Calculated properties

amorphous InGaZnO4 with a low mass density of 4.75 g cm⁻³, O atom (bonded to 2 In and 2 Zn; 3.76 Å from the defect) at interstitial H (charge -1; as H on metal; nearest metals In at 1.9 Å, Zn at 1.9 Å, In at 2.3 Å, Ga at 3.1 Å and In at 3.3 Å) by HSE06 on r2SCAN geometries (remark: such values missed their lab check; a learned potential made the glass; usually not the lowest form at this charge; includes a lasting rearrangement of the glass; the sign means little, as η is near 1) -> quadrupole coupling C_Q of ¹⁷O -3.21 MHz
amorphous In-Ga-Zn-O (In:Ga:Zn = 3:1:2), O atom (bonded to 2 In, 1 Ga and 1 Zn; 3.55 Å from the defect) at interstitial H (charge -1; as a hydroxyl; nearest metals Zn at 2.3 Å, Zn at 2.5 Å, In at 2.8 Å, In at 2.8 Å and Zn at 2.9 Å) by r2SCAN (remark: such values missed their lab check; a learned potential made the glass; it may ionize in a larger cell; metals trap two of the electrons, and in HSE06 such forms are almost never as stable as charge +1) -> quadrupole coupling C_Q of ¹⁷O 2.40 MHz, field-gradient asymmetry η 0.12
amorphous Ga2O3 (a-Ga2O3), O atom (bonded to 3 Ga; to 4 Ga without the defect; 3.76 Å from the defect) at an O vacancy (charge 0; the missing O was bonded to 3 Ga; nearest metals Ga at 1.7 Å, Ga at 1.9 Å, Ga at 3.1 Å, Ga at 3.2 Å and Ga at 3.7 Å) by r2SCAN (remark: such values missed their lab check; a learned potential made the glass; includes a lasting rearrangement of the glass) -> quadrupole coupling C_Q of ¹⁷O 3.75 MHz, field-gradient asymmetry η 0.61
amorphous In-Ga-Zn oxide (In:Ga:Zn = 2:1:2), O atom (bonded to 1 Ga and 2 Zn; 2.80 Å from the defect) at an O vacancy (charge +2; the missing O was bonded to 2 In, 1 Ga and 1 Zn; nearest metals Ga at 2.1 Å, Zn at 2.4 Å, In at 2.4 Å, In at 2.6 Å and Ga at 3.2 Å) by r2SCAN (remark: such values missed their lab check; a learned potential made the glass) -> quadrupole coupling C_Q of ¹⁷O 5.13 MHz, field-gradient asymmetry η 0.73
amorphous In-Ga-Zn-O (In:Ga:Zn = 1:1:4), O atom (bonded to 1 In and 3 Zn at 2.01 to 2.12 Å), non-defective cell, melt-quench realization 2 by LAK on r2SCAN geometries (remark: such values missed their lab check; a learned potential made the glass) -> quadrupole coupling C_Q of ¹⁷O 2.76 MHz
amorphous In-Ga-Zn-O (In:Ga:Zn = 1:1:2), O atom (bonded to 2 In, 1 Ga and 1 Zn; 2.99 Å from the defect) at an O vacancy (charge 0; the missing O was bonded to 1 In, 1 Ga and 2 Zn; nearest metals Zn at 1.8 Å, Ga at 2.1 Å, In at 2.5 Å, Zn at 2.6 Å and Zn at 2.9 Å) by LAK on r2SCAN geometries (remark: such values missed their lab check; a learned potential made the glass) -> quadrupole coupling C_Q of ¹⁷O -2.60 MHz
amorphous In-Ga oxide (In:Ga = 1:1), O atom (bonded to 3 In and 1 Ga; 3.01 Å from the defect) at an O vacancy (charge 0; the missing O was bonded to 1 In and 3 Ga; nearest metals In at 1.5 Å, Ga at 1.6 Å, Ga at 2.7 Å, Ga at 2.7 Å and Ga at 3.1 Å) by LAK on r2SCAN geometries (remark: such values missed their lab check; a learned potential made the glass; includes a lasting rearrangement of the glass) -> quadrupole coupling C_Q of ¹⁷O 4.10 MHz
amorphous In-Ga-Zn-O (In:Ga:Zn = 2:2:1), O atom (bonded to 2 In, 1 Ga and 1 Zn; 3.39 Å from the defect) at interstitial H (charge -1; as H on metal; nearest metals Zn at 1.6 Å, In at 2.1 Å, Ga at 2.7 Å, In at 2.8 Å and In at 3.3 Å) by r2SCAN (remark: such values missed their lab check; a learned potential made the glass; usually not the lowest form at this charge; includes a lasting rearrangement of the glass) -> quadrupole coupling C_Q of ¹⁷O 2.12 MHz, field-gradient asymmetry η 0.35
indium gallium oxide (amorphous, 3 In per 1 Ga), O atom (bonded to 1 In and 2 Ga; 2.49 Å from the defect) at interstitial H (charge +1; as a hydroxyl; nearest metals In at 2.6 Å, In at 2.6 Å, Ga at 2.8 Å, In at 2.8 Å and In at 3.2 Å) by HSE06 on r2SCAN geometries (remark: such values missed their lab check; a learned potential made the glass; includes a lasting rearrangement of the glass) -> quadrupole coupling C_Q of ¹⁷O 6.00 MHz
gallium zinc oxide (amorphous, 1 Ga per 2 Zn), O atom (bonded to 2 Ga and 2 Zn at 1.89 to 2.12 Å), non-defective cell, melt-quench realization 1 by HSE06 on r2SCAN geometries (remark: such values missed their lab check; a learned potential made the glass) -> quadrupole coupling C_Q of ¹⁷O 1.29 MHz
amorphous In-Ga-Zn-O (In:Ga:Zn = 4:2:3), O atom (bonded to 2 In and 1 Ga; 3.76 Å from the defect) at an O vacancy holding one H (charge -1; as H on metal; the missing O was bonded to 1 In, 1 Ga and 1 Zn; nearest metals Zn at 1.8 Å, In at 1.8 Å, In at 2.8 Å, In at 2.9 Å and Ga at 3.1 Å) by r2SCAN (remark: such values missed their lab check; a learned potential made the glass; metals trap two of the electrons, and in HSE06 such forms are almost never as stable as charge +1) -> quadrupole coupling C_Q of ¹⁷O 6.13 MHz, field-gradient asymmetry η 0.45
amorphous In-Ga-Zn oxide (In:Ga:Zn = 5:1:3), O atom (bonded to 3 In and 1 Zn; 2.77 Å from the defect) (the highest in coupling of 3 such) at interstitial H (charge -1; as H on metal; nearest metals In at 2.0 Å, In at 2.0 Å, Zn at 2.4 Å, Zn at 2.8 Å and In at 3.6 Å) by HSE06 on r2SCAN geometries (remark: such values missed their lab check; a learned potential made the glass; usually not the lowest form at this charge) -> quadrupole coupling C_Q of ¹⁷O 2.69 MHz
amorphous In-Ga-Zn-O (In:Ga:Zn = 2:1:1), O atom (bonded to 2 In and 1 Zn at 1.94 to 2.09 Å), non-defective cell, melt-quench realization 5 by LAK on r2SCAN geometries (remark: such values missed their lab check; a learned potential made the glass) -> quadrupole coupling C_Q of ¹⁷O 4.27 MHz
indium zinc oxide (amorphous, 1 In per 3 Zn), O atom (bonded to 1 In and 4 Zn; 3.29 Å from the defect) at an O vacancy holding one H (charge +1; as H on metal; the missing O was bonded to 1 In and 3 Zn; nearest metals Zn at 1.9 Å, In at 2.1 Å, Zn at 2.3 Å, Zn at 2.8 Å and Zn at 3.2 Å) by LAK on r2SCAN geometries (remark: such values missed their lab check; a learned potential made the glass) -> quadrupole coupling C_Q of ¹⁷O 1.82 MHz
amorphous In2O3 (a-In2O3), O atom (bonded to 4 In; 3.63 Å from the defect) at an O vacancy (charge +2; the missing O was bonded to 4 In; nearest metals In at 2.1 Å, In at 2.2 Å, In at 2.3 Å, In at 2.7 Å and In at 3.5 Å) by LAK on r2SCAN geometries (remark: such values missed their lab check; a learned potential made the glass; the structure isn't a minimum in HSE06; includes a lasting rearrangement of the glass) -> quadrupole coupling C_Q of ¹⁷O 2.89 MHz
amorphous In-Ga-Zn-O (In:Ga:Zn = 3:2:1), O atom (bonded to 3 In at 2.05 to 2.20 Å), non-defective cell, melt-quench realization 1 by HSE06 on r2SCAN geometries (remark: such values missed their lab check; a learned potential made the glass) -> quadrupole coupling C_Q of ¹⁷O 4.17 MHz
indium zinc oxide (amorphous, 5 In per 1 Zn), O atom (bonded to 3 In and 1 Zn; 3.53 Å from the defect) at interstitial H (charge -1; as a hydroxyl; nearest metals In at 2.5 Å, In at 2.6 Å, In at 2.6 Å, In at 2.7 Å and In at 3.0 Å) by LAK on r2SCAN geometries (remark: such values missed their lab check; a learned potential made the glass; it may ionize in a larger cell; metals trap two of the electrons, and in HSE06 such forms are almost never as stable as charge +1; includes a lasting rearrangement of the glass) -> quadrupole coupling C_Q of ¹⁷O 2.77 MHz
amorphous In-Ga-Zn oxide (In:Ga:Zn = 1:2:1), O atom (bonded to 1 In, 1 Ga and 1 Zn; 3.94 Å from the defect) at interstitial H (charge -1; as a hydroxyl; nearest metals Zn at 2.3 Å, Zn at 2.4 Å, Ga at 2.5 Å, In at 2.7 Å and In at 3.0 Å) by r2SCAN (remark: such values missed their lab check; a learned potential made the glass; metals trap two of the electrons, and in HSE06 such forms are almost never as stable as charge +1) -> quadrupole coupling C_Q of ¹⁷O 4.18 MHz, field-gradient asymmetry η 0.54
amorphous In-Ga-Zn-O (In:Ga:Zn = 5:1:6), O atom (of a hydroxyl; neighbours Zn at 2.03 Å (which has 4 O), In at 2.16 Å (5 O); H at 1.018 Å; 1.02 Å from the defect) at interstitial H (charge -1; as a hydroxyl; nearest metals Zn at 2.3 Å, In at 2.6 Å, In at 2.8 Å, Zn at 2.9 Å and In at 2.9 Å) by r2SCAN (remark: such values missed their lab check; a learned potential made the glass; it may ionize in a larger cell; metals trap two of the electrons, and in HSE06 such forms are almost never as stable as charge +1) -> quadrupole coupling C_Q of ¹⁷O -2.79 MHz, field-gradient asymmetry η 0.43
amorphous In-Ga-Zn-O (In:Ga:Zn = 1:3:6), O atom (bonded to 1 Ga and 2 Zn at 1.84 to 1.98 Å), non-defective cell, melt-quench realization 3 by r2SCAN (remark: such values missed their lab check; a learned potential made the glass) -> quadrupole coupling C_Q of ¹⁷O 4.20 MHz, field-gradient asymmetry η 0.27